compound  symmetry  system  method  remark  net magnetization [μB/atom]
FeRhPdZn  F-43m  -  DFT-LDA  -  1.0
Na₂Li₂IrO₄(001)  No. 12  12.0 Å film  r2SCAN+rVV10  -  0.1
TiNbO₄(100)  No. 51  3.9 Å film  N12  -  0.2
MnCoPd2Ni8  P-1  -  HSEsol  -  1.1
Co3Cu  P4/mmm  (110) surface, 8.7 Å film  HSE06 hybrid DFT  doubtful: the cells may be in different spin or electronic states, so their differences needn't come from the stated change  1.4
Fe₈Co₂Si(100)  No. 12  13.7 Å film  DFT-LDA  -  2.0
Pt2PdNi3  P3m1  (11-20) surface, 5.3 Å film  GGA-PBEsol  -  0.6
Ti3Au4Al  I4/mmm  (100) surface, 4.4 Å film  HISS  -  0.7
Hf₄CoAg(110)  No. 123  8.9 Å film  mBEEF  -  0.2
Ba₂LaRhO₆(110)  No. 225  6.0 Å film  HSE06 hybrid DFT  -  0.2
ZrMnPt₂  No. 119  -  HSE06 hybrid DFT  -  1.0
CeCoGe  No. 129  -  GGA-PBEsol  -  0.4